TaMoS4 (space group P-6m2), neutral Ta on the Mo site (Ta_{Mo}), 24-site supercell, all Δμ = 0 relative to the elemental phases
functional: PBE+D3(BJ)
formation energy: -0.57 eV

HfCo2 (space group Fd-3m), neutral Hf vacancy (V_{Hf}), periodic cell with 24 atoms
functional: PBEsol
DOS within ~0.4 eV of EF: 1.281 states/eV per atom

Mg3ZnF8 (space group C2/m)
functional: PBE
remark: doubtful: it includes the strain energy of another functional's geometry
heat of formation: -3.20 eV atom⁻¹

Ta2W2S7Se (space group P3m1), neutral Se on the S site (Se_{S}) (site 3 of 7), 36-site supercell, all Δμ = 0 relative to the elemental phases
functional: PBE+D3(BJ)
formation energy: 0.61 eV

Hf4CN3(010) (space group C2/m), slab thickness = 6.4 Å
functional: r2SCAN
workfunction: 3.41 eV

MoNi (space group P4/mmm)
functional: rSCAN
DOS within ~0.2 eV of EF: 0.998 states/eV per atom
avg. Fermi velocity vF: 4.082 10⁵ m/s

VRu2Fe (space group Fm-3m), Ta at the vanadium position (Ta_{V}), 12.5% Ta doping
functional: PBEsol
a-axis lattice constant: 5.935 Å
mean dopant–neighbour distance over the 8 closest atoms: 2.615 Å
ΔV_atom/V_atom: 1.368 %

Hg3Zn2Te5 (space group Imm2)
functional: mBJ
computed VBM–CBM gap: 0.67 eV

moganite (SiO2) (space group C2/c), (001) surface, 13.7 Å film
functional: r2SCAN
surface energy: 2.38 J/m2
lab value: SiO2 (phase not stated): mean surface energy 0.287 J/m²

PdSeS (space group Pca21)
functional: PBEsol
bulk modulus: 46 GPa

Mn2ZnAl (space group P4/mmm), (110) surface, 7.7 Å film
functional: PET-OMat-S (machine-learned potential)
surface energy: 1.67 J/m2

KO3Br (space group R3m)
functional: r²SCAN0
computed widest band gap in the vicinity of the Fermi level: 6.396 eV
computed electronic gap between occupied and empty levels: 6.396 eV

Sn5SiGe6 (space group P31m), neutral Ge vacancy (V_{Ge}) (site 1 of 3), periodic cell with 36 atoms
functional: PBEsol
computed electronic gap between occupied and empty levels: 0.000 eV

D022 VAl3, In at the Al position (In_{Al}) (site 1 of 2), sublattice concentration 1/27
functional: revPBE
DOS within ~0.4 eV of EF: 0.283 states/eV per atom

4H-SnS2 (space group P63mc), 2D sheet, 3 ML
functional: HSE06@PBE
electron affinity (EA): 5.10 eV
lab value: SnS2 (P-3m1): electron affinity 4.16 eV (single crystal, 300 K, slight surface contamination, possible band bending, XPS and IPES)

RuCo3Al4(110) (space group P4/mmm), slab thickness = 4.1 Å
functional: PBEsol
workfunction: 4.80 eV